Calculated properties

formula & space group & case & theory & remark & result & expt. \\
\hline
cubic TlCsCl3 & Fm-3m, cubic & +3% uniaxial strain along [111] & DFT-LDA & - & direction-averaged hole mass m_h (harmonic mean) 0.494 m₀; strain-induced change in total energy 0.366 meV per atom; longitudinal stress in uniaxial tension (+) or compression (−) 0.068 GPa & - \\
ordered Mg0.5Hg0.5S & P-4m2, tetragonal & - & DFT (PBE) & - & formation energy per atom -0.78 eV per atom & - \\
PbSiC2 & P3m1, trigonal & - & r2SCAN meta-GGA & doubtful & ε_s 14.2 & - \\
SC16 GaAs & Pa-3, cubic & - & DFT-LDA & - & B_0 74 GPa & GaAs (cubic, F-43m): bulk modulus = 75 GPa \\
TiMgO3 & P4mm, tetragonal & - & vdW-DF & - & theoretical electronic band gap 2.94 eV & TiMgO3 (geikielite, R-3): band gap = 3.7 eV \\
SnCoAg2 & Pm, monoclinic & spins ferromagnetic & DFT (PBEsol) & - & atomic volume 16.4 Å3/atom & - \\
orthorhombic Ti2La2O7 & Cmc21, orthorhombic & -2.25% biaxial strain in the (001) plane & DFT (PBE) & - & effective mass of electrons 3.06 m₀ & - \\
Ga6P4AsSb & Cm, monoclinic & - & revPBE & doubtful: it includes the strain energy of another functional's geometry & formation energy per atom -0.32 eV per atom & - \\